r²SCAN+rVV10 gives NH3 on fully dehydroxylated α-quartz SiO2(0001), closed by siloxane bridges (adsorbed as the whole molecule, 0.70 per square nanometre) (remark: not checked against measurements) an adsorbate binding energy E_b (more negative = stronger binding) of -0.20 eV.